Calculated properties

When dissociation of NH* into H* and N* on the Al-terminated ZrAl3(110) surface of the D0₂₃ phase is calculated with harmonic transition-state theory on RPBE//rev-vdW-DF2, the log10 of the forward rate constant in s⁻¹ at 200 °C is -0.7, the log10 of the forward rate constant in s⁻¹ at 300 °C is 1.8, the log10 of the forward rate constant in s⁻¹ at 400 °C is 3.5 and the log10(k_rev/s⁻¹) at 300 °C, per site at unit coverages is 3.0.
We ran RPBE on rescaled r²SCAN geometries on the Ir-H pair (Ir on Cu's site and interstitial H) in Cu (space group Fm-3m) (108-site supercell) (remark: not checked against measurements; only an order of magnitude, with no vibrational entropy) and found that its log10 of the equilibrium association constant K = [XY]/([X][Y]) in dilute solution at 100 °C (pair and free-solute concentrations per host atom) is 3.4 and its log10 of the equilibrium association constant K = [XY]/([X][Y]) in dilute solution at 400 °C (pair and free-solute concentrations per host atom) is 2.4.
When gaseous RhH(CO)4 (name: tetracarbonylhydridorhodium) is calculated with binary-encounter-Bethe (BEB) theory on G0W0 levels//ωB97X-D3(BJ) (remark: not checked against measurements), the Maxwellian electron-impact ionization rate coefficient at T_e = 2 eV is 4.6e-16 m³/s, the Maxwellian electron-impact ionization rate coefficient at T_e = 3 eV is 3.3e-15 m³/s, the Maxwellian electron-impact ionization rate coefficient at T_e = 5 eV is 2.1e-14 m³/s and the Maxwellian electron-impact ionization rate coefficient at T_e = 10 eV is 1.1e-13 m³/s.
When the etch step (*O)3SiF + HF(g) + HF(g) → (*O)2SiF2 + *OH + HF(g) (HF breaking the Si-O back bond, with a second HF as the proton's relay) on α-cristobalite SiO2(101) with 4.9 NH2 per nm² (1.63 nm² cell) is calculated with r²SCAN+rVV10 (remark: this method missed its lab check on barriers; the surface is metastable, as it has a lower form), the reaction barrier measured from the adsorbed initial state is 1.37 eV, the barrier height relative to the separated reactants is -0.02 eV and the backward activation energy E_a,b (adsorbed products as reference) is 0.42 eV.